Computed values

With r2SCAN+rVV10//rev-vdW-DF2, we obtain for the decomposition of AlI₃* to AlI₂* + I* over Al/Ir-terminated IrAl(110) in the presence of coadsorbed PF₃ (2.9 nm⁻²) (A = 1.02 nm²) (remark: the same calculation in rev-vdW-DF2 missed its lab check on clean surfaces' barriers; the saddle has no imaginary mode on a rigid slab; the layer rearranges into a higher form than its reference, and a lower one may exist) an E_a,app (from the gas-phase reactant) of -3.19 eV and a change in transition-state energy from the clean surface, with both energies relative to the gas of 0.40 eV.